cubic Mg4B6O12Se (space group I-43m) by HSE06 => calculated band gap 6.82 eV
rhombohedral LiLuC2O6 (space group R-3) by HSE06 => calculated band gap 6.57 eV